{"formula": "Ag2Ba", "sg": "P6/mmm", "xc": "LDA", "density of states N(E) averaged over approximately EF ± 0.2 eV [states/eV per atom]": 0.396, "mean Fermi velocity ⟨vF⟩ [10⁵ m/s]": 6.028}
{"formula": "Nb3Mo3CuAl", "sg": "Pmm2", "xc": "HSE06", "density of states N(E) averaged over approximately EF ± 0.2 eV [states/eV per atom]": 0.805}
{"formula": "Pt2CaSrGe6", "sg": "Amm2", "case": "in the BaSrPt2Ge6 lattice", "xc": "HISS", "density of states N(E) averaged over approximately EF ± 0.2 eV [states/eV per atom]": 0.277}
{"formula": "L12 Co3Ta", "sg": "Pm-3m", "xc": "HSE12", "density of states N(E) averaged over approximately EF ± 0.2 eV [states/eV per atom]": 0.290, "mean Fermi velocity ⟨vF⟩ [10⁵ m/s]": 4.820}